| compound | space group | system | functional | remark | result | observed |
|---|---|---|---|---|---|---|
| SrCdSnO<sub>4</sub> | P2/m, monoclinic | - | HSE06 hybrid DFT | - | magnetic moment 0.00 μB/atom | - |
| Y<sub>2</sub>ScIrCl<sub>3</sub> | P2<sub>1</sub>/m, monoclinic | - | DFT (PBEsol) | - | magnetic moment 0.00 μB/atom | - |
| ZnGa<sub>2</sub>TiN<sub>4</sub> | Pc, monoclinic | - | r2SCAN meta-GGA | - | volume 11.7 Å³/atom | - |
| LaCu<sub>2</sub>Sb<sub>2</sub> | P4/nmm, tetragonal | - | r2SCAN meta-GGA | - | formation energy -0.58 eV/atom | - |
| RbTlPb2F6 | Amm2 | - | r2SCAN meta-GGA | - | magnetic moment 0.00 μB/atom | - |
| KNO | C2/m | - | HSE06+D3 | - | calculated band gap 3.99 eV | - |
| CsKNa2Te2 | P4mm | - | r2SCAN+rVV10 | - | formation energy -1.20 eV/atom | - |
| K<sub>4</sub>Pt<sub>3</sub> | R-3m, rhombohedral | - | r2SCAN+rVV10 | - | density 5.60 g/cm³; energy above competing phases 254 meV/atom; cohesive energy 3.08 eV/atom | - |
| TiO(SO<sub>4</sub>) | P2<sub>1</sub>2<sub>1</sub>2<sub>1</sub>, orthorhombic | - | HSE06 hybrid DFT | - | calculated least direct gap 4.34 eV | - |
| orthorhombic Zn2Os(CN)6 | Immm | - | r2SCAN, of the electrons alone, at long wavelengths | - | birefringence 0.106; refractive index 1.619 | - |
| CaCl<sub>2</sub> | R-3m, rhombohedral | - | r2SCAN+rVV10 | - | density 2.25 g/cm³; cohesive energy 4.39 eV/atom | CaCl2 (Pnnm): cohesive energy 4.17 eV per atom (heats of formation); CaCl2 (hydrophilite, Pnnm): density 2.15 g/cm³ |
| TlFe<sub>3</sub>Te<sub>3</sub> | P2<sub>1</sub>/m, monoclinic | - | r2SCAN+rVV10 | - | magnetic moment 0.00 μB/atom | - |
| ZnBr2 | P41212 | - | r2SCAN meta-GGA | - | formation energy -1.02 eV/atom | ZnBr2 (I41/acd): formation enthalpy -328.7 kJ/mol (298 K) |
| Rb2Lu2HfO6 | C2/m | - | r2SCAN+rVV10 | - | magnetic moment 0.00 μB/atom | - |
| rock-salt MnN | Fm-3m | - | r2SCAN meta-GGA | - | largest atomic moment 3.30 μB; magnetisation 0.00 T; size of the spin polarisation at Fermi level 0.0 %; lead of parallel spins over the best other order -121 meV per magnetic atom | MnN (θ, tetragonally distorted rocksalt, I4/mmm): ordered moment 3.3 μB (for Mn, 298 K, neutron powder diffraction) |
| AcPt3 | Pm-3m | - | r2SCAN meta-GGA | - | formation energy -0.75 eV/atom | - |
| NaLi<sub>4</sub>InO<sub>4</sub> | P2/m, monoclinic | - | HSE06 hybrid DFT | - | calculated band gap 4.71 eV | - |
| Cs<sub>2</sub>CuP | Cmcm, orthorhombic | temperature: 300 | r2SCAN meta-GGA | - | lattice thermal conductivity in its best direction at 300 K by the Boltzmann equation in r2SCAN 0.74 W/(m K); lattice thermal conductivity in its worst direction at 300 K by the Boltzmann equation in r2SCAN 0.54 W/(m K); ratio of the best direction's lattice thermal conductivity to the worst's at 300 K by the Boltzmann equation in r2SCAN 1.38; mean lattice thermal conductivity with one isotope of each element at 300 K by the Boltzmann equation in r2SCAN 0.61 W/(m K); mean width of the phonons, as a share of their frequency, in r2SCAN at 300 K 6.6 %; share of the lattice thermal conductivity that is tunnelling between modes in r2SCAN at 300 K 22 % | - |
| Au<sub>2</sub>Se | Pn-3m, cubic | - | r2SCAN meta-GGA | - | calculated Kane energy of the transition across the least direct gap 0.00 eV | - |
| NaTlSe2 | R-3m | - | r2SCAN meta-GGA | without LO-TO splitting | highest zone-center phonon 163 cm-1 | - |
| Ca<sub>8</sub>Si<sub>19</sub>O<sub>40</sub>F<sub>12</sub> | P1, triclinic | - | r2SCAN meta-GGA | - | volume 13.7 Å³/atom | - |
| YAgHg | Pmmm, orthorhombic | - | r2SCAN+rVV10 | - | magnetic moment 0.00 μB/atom | - |
| Zr<sub>5</sub>Sn<sub>3</sub>S | P6<sub>3</sub>/mcm, hexagonal | - | phonons alone in r2SCAN, at 300 K | - | mean free path of electrons at 300 K 7.1 nm | - |
| Mg<sub>3</sub>W<sub>4</sub>Se<sub>8</sub>Br<sub>6</sub> | P312, trigonal | - | r2SCAN+rVV10 with independent particles and HSE06's gap | - | electronic permittivity by independent particles 7.24; spread of the onset of absorption between polarisations 1.31 eV; limiting solar efficiency of a film 500 nm thick 22.2 %; absorption coefficient at 589 nm 8.49 per μm | - |
| HF | Cmc21 | - | r2SCAN meta-GGA | - | largest coupling of a longitudinal thickness vibration 27.1 %; largest longitudinal piezoelectric strain coefficient 16.2 pC/N; largest longitudinal piezoelectric stress coefficient 0.99 C/m²; largest transverse coefficient e31,f of a clamped film 0.17 C/m²; largest longitudinal piezoelectric voltage coefficient 280.5 mV m/N; largest harvesting figure e31,f²/ε 1.1 GPa | - |
| Ti3C2As | P63/mmc | - | linear response in PBEsol | - | electron-phonon coupling λ 0.66 | - |
| CeYN<sub>2</sub> | I4<sub>1</sub>/amd, tetragonal | - | r2SCAN meta-GGA | - | density 6.88 g/cm³; energy above competing phases 23 meV/atom; cohesive energy 6.22 eV/atom; states at Fermi level 0.57 per eV per atom | - |
| NaICl<sub>4</sub> | P4/mbm, tetragonal | - | r2SCAN meta-GGA | - | magnetic moment 0.00 μB/atom | - |
| InAl<sub>2</sub>P<sub>3</sub> | Imm2, orthorhombic | gap: HSE06, wavelength: 589, thickness: 500 | r2SCAN+rVV10 with independent particles and HSE06's gap, at 589 nm | - | refractive index at 589 nm, if that lies below the direct gap 3.02; birefringence at 589 nm, if that lies below the direct gap 0.033 | - |
| SbS<sub>3</sub>F<sub>5</sub> | C2, monoclinic | - | HSE06 hybrid DFT | - | calculated least direct gap 1.45 eV | - |
| Cr<sub>2</sub>VN<sub>3</sub> | P-62m, hexagonal | - | r2SCAN meta-GGA | the magnetic order is undecided | magnetic moment 0.22 μB/atom | - |
| rhombohedral KIO<sub>3</sub> | R3m, rhombohedral | - | r2SCAN meta-GGA | - | hydrostatic piezoelectric coefficient 47.8 pC/N; least principal strain coefficient in a field along the polar axis -7.8 pC/N; largest piezoelectric shear coefficient 59.7 pC/N; largest coupling of a shear thickness vibration 36.2 % | - |